DFT results

| Compound | Symmetry | Theory | avg. distance from Nb to its 14 NNs [Å] | avg. distance from V to its 14 NNs [Å] |
|---|---|---|---|---|
| Ir2V3Nb2Zr | C2, no. 5 | DFT (r2SCAN) | 2.917 | 2.905 |